Calculated properties

Compound & System & Functional & Remark & Result \\
\hline
low-cristobalite SiO$_{2}$(101) (single-silanol coverage: 4.9 nm⁻²) & band of the torsion of OH bonded to Si (one mode per cell) at the reacting site before the step O-Hf(OMe)3* + H2S → O-Hf(OMe)2(SH)* + MeOH (earlier: Hf(OMe)4 monomer binds at O-H and loses OMe as MeOH), cell covering 1.6 square nanometres & GGA-PBEsol & not checked against measurements & infrared intensity (per cell, field normal to the surface) 0.2 km/mol \\
(0001) face of beta-Si$_{3}$N$_{4}$ carrying 6.0 NH$_{2}$ sites and 6.0 NH sites per nm² & band of the wag of NH2 bonded to two Si (one mode per cell) at the reacting site after the step N-MoF5* + N2H4 → N-MoF4(NHNH2)* + HF (earlier: MoF6 binds at N-H and loses F as HF; one surface proton had also moved), cell covering 1.5 square nanometres & r²SCAN+rVV10 & not checked against measurements; the product may have lower forms & infrared intensity (per cell, field normal to the surface) 4.8 km/mol \\
otherwise H-covered Si(001)-2×1 with a top layer of Ge & band of the wag of BH2 bonded to two Ge (one mode per cell) at the reacting site after the step B2H6(g) → BH3* + BH3(g) (at the two atoms of one dimer (bare Ge and bare Ge)), cell covering 2.4 square nanometres & rev-vdW-DF2 & not checked against measurements; the product may have lower forms & infrared intensity (per cell, field normal to the surface) 1.0 km/mol \\
bare Ru(0001) & band of the O-C stretch of CH bonded to two C and O (mixed with the C-C stretch of CH3 bonded to C; rock of CH3 bonded to C; one mode per cell) at the reacting site after the step AlMe2(OiPr) → AlMe(OiPr)* + Me*, 1.0 nm² cell & rev-vdW-DF2 & not checked against measurements; the product may have lower forms & infrared intensity (per cell, field normal to the surface) 16 km/mol \\
hydroxylated (0001) surface of α-Al$_{2}$O$_{3}$ at a bridging OH coverage of 15.3 nm⁻² & band of the C-O stretch of CO bonded to Ru (the higher in wavenumber of 2 such; one mode per cell) at the reacting site after the step Ru(chd)(CO)3 → Ru(chd)(CO)2* + CO (chd = 1,3-cyclohexadiene), cell covering 1.4 square nanometres & rev-vdW-DF2 & not checked against measurements; the product may have lower forms & infrared intensity (per cell, field normal to the surface) 2.5 km/mol \\
amorphous InGaZnO4 with 6.9 OH per nm² & band of the Ga-O stretch of O bonded to Ga and Mo (mixed with the symmetric Mo-O stretch of O bonded to Ga and Mo; the lower in wavenumber of 2 such; one mode per cell) at the reacting site after the step O-H* + O-MoO2Cl* → (O)2MoO2* + HCl (earlier: MoO2Cl2 binds at O-H and loses Cl as HCl), 1.2 nm² cell & rev-vdW-DF2 & not checked against measurements; one small patch, and a learned potential made the glass; the product may have lower forms & infrared intensity (per cell, field normal to the surface) 5.3 km/mol \\
bare Ir(111) & band of the antisymmetric C-H stretch of CH2 bonded to two C (2 modes per cell) at the reacting site after the step Ru(EtCp)2 → C14H17Ru* + H* (Ru(EtCp)2 dissociates at a C-H bond of an ethyl's CH3), 1.0 nm² cell & GGA-PBEsol & not checked against measurements; the product may have lower forms & infrared intensity (per cell, field normal to the surface) 3.3 km/mol \\
aminated monoclinic HfO$_{2}$(001) bearing 3.8 μ-NH$_{2}$ and 3.8 μ-OH per nm² & band of the O-H stretch of hydrogen-bonded OH bonded to two Hf (3 modes per cell) at the reacting site before the step N-H* + MoO2Cl2 → N-MoO2Cl* + HCl, cell covering 1.1 square nanometres & GGA-PBEsol & not checked against measurements; rough, from few k-points & infrared intensity (per cell, summed over both in-plane directions) 7800 km/mol \\
bare Mo(110) & band of the antisymmetric C-H stretch of CH3 bonded to N (2 modes per cell) at the reacting site before the step NMe2* → MeN=CH2* + H* (earlier: NMe2 is adsorbed alone), 1.1 nm² cell & GGA-PBEsol & not checked against measurements & infrared intensity (per cell, field normal to the surface) 1.5 km/mol \\